Calculated properties

| formula | space group | case | functional | remark | formation energy [eV/atom] |
|---|---|---|---|---|---|
| Ag2PbGeS3Se | P21 | - | HSE06 | - | -0.4 |
| CoOsCaC2 | I-4m2 | - | LDA | - | 0.0 |
| Cs2US4 | I4/mmm | - | r2SCAN | - | -1.6 |
| Mo2As2P | Imm2 | Imm2 atomic arrangement with 30% mixed pairs | HSE06 | doubtful: it includes the strain energy of another functional's geometry | -0.4 |
| NiCoCaGe2 | I-4m2 | - | LDA | doubtful | -0.6 |
| Ru4AgNi2 | Imm2 | - | r2SCAN | - | 0.2 |
| MoSc2S | R-3m | - | PBEsol | - | -0.7 |
| In2KNaO2 | Cm | - | LAK | doubtful: it includes the strain energy of another functional's geometry | -1.3 |
| Cu3Nb | Fm-3m | - | MACE-MPA-0 (machine-learned potential) | - | 0.1 |
| Cs3RhF6 | R-3 | - | PET-MAD-S 1.6 (machine-learned potential) | - | -2.6 |
| CdZnSr4Si4O2S12 | P-4 | - | PBEsol | - | -1.5 |
| Ga2Sc2YN5 | R3m | - | PBEsol | - | -1.2 |